HSE06 run on F-decorated Si dangling-bond defect (two Si-Si back bonds, one Si-O back bond) close to the Si(001)-HfSiO4 interface, 0.6 Å from the bottom HfSiO4/Si(001) interface (interface 2), on the Si side (remark: one site in one model; the site was built around H, so may be tight; a lower structure may be missing; not checked against measurements) finished: binding energy (positive if bound) relative to a free F atom (charge 0 before and after) = 5.96 eV, binding energy (positive if bound) relative to a free F atom (Fermi level at the VBM of Si) = 5.59 eV, binding energy (positive if bound) relative to a free F atom (Fermi level at mid-gap of Si) = 5.96 eV, binding energy (positive if bound) relative to a free F atom (Fermi level at the CBM of Si) = 5.96 eV
r2SCAN+rVV10 run on adsorbate-free InAs(001)-β2(2×4), reaction Ga(C2H5)3(g) → Ga(C2H5)2* + C2H5* (dissociative adsorption) at the two atoms of one dimer (bare As and bare As), dimer of the uppermost layer, lateral cell area of 2.96 nm² finished: zero-point correction to the activation barrier (from the adsorbed state) = -0.01 eV, zero-point correction to the transition-state energy (relative to the separated reactants) = -0.01 eV, zero-point correction to the adsorption energy before reaction = 0.00 eV, zero-point correction to the reaction energy (from the separated reactants to the product) = 0.04 eV
RPBE on rescaled PBEsol geometries run on WSi2, [3-31]-oriented step edge on the (110) face, C11b, unreconstructed, monolayer-high step from a (5 4 -3) stepped surface, terraces 10.2 Å across (remark: rough, as it depends on the slab's thickness; such dipoles came out smaller than the few measured ones) finished: step dipole moment per period (positive if it lowers the work function) = -0.014 D
HSE06 run on ZrSiO4 [I41/amd], interstitial Ta (remark: a lower state may be missing; spin-orbit coupling matters here, and is left out; less sure for a partly filled d or f shell; the carriers may be the host's own; a charge may not be stable; the host's gap may be too narrow; this method missed its lab check) finished: transition level above valence band (-2/-3) = 6.03 eV, transition level below conduction band (-2/-3) = 0.43 eV
r2SCAN on HSE06 geometries run on baddeleyite (ZrO2), Fe replacing Zr (Fe_Zr), charge -2, spin 2, about C1 symmetry, nucleus: O with 2 Zr at 1.96 to 2.07 Å and 1 Fe at 2.09 Å, 2.09 Å from the atom with the most spin finished: quadrupole coupling eQVzz/h of ¹⁷O = 0.37 MHz, net spin on the atom (in its Voronoi cell) = 0.045 electrons
rev-vdW-DF2 run on amorphous SiO2 slab bearing 4.1 OH per square nanometer of surface, band of the bend of OH bonded to Si (the highest in wavenumber of 3 such; one mode per cell) at the reacting site after the step O-H* + O-MoOCl3* → (O)2MoOCl2* + HCl (earlier: MoOCl4 binds at O-H and loses Cl as HCl), 1.5 nm² supercell (remark: not checked against measurements; one small patch, and a learned potential made the glass; the product may have lower forms) finished: infrared intensity (per cell, field normal to the surface) = 2.7 km/mol
collision-limit rate theory on PBE0-D3(BJ)//ωB97X-D3(BJ) run on bimolecular gas-phase exchange Hf(CH3)3I + Al(CH3)3 → Hf(CH3)4 + Al(CH3)2I (remark: not checked against measurements; no saddle was found, and the real rate may be far lower) finished: log10 of an upper bound on the rate constant in cm³ molecule⁻¹ s⁻¹ (100 °C, high-pressure limit) = -14.7, log10 of an upper bound on the rate constant in cm³ molecule⁻¹ s⁻¹ (200 °C, high-pressure limit) = -13.5, log10 of an upper bound on the rate constant in cm³ molecule⁻¹ s⁻¹ (300 °C, high-pressure limit) = -12.7, log10 of an upper bound on the rate constant in cm³ molecule⁻¹ s⁻¹ (400 °C, high-pressure limit) = -12.1
r2SCAN run on diffusion of the pair of substitutional Al and a vacancy on Co sites in bulk fluorite CoSi2 (remark: not checked against measurements; the defect's lowest form includes an antisite, and might come apart; a path might leave an antisite behind; may depend on the cell's width) finished: migration barrier = 2.70 eV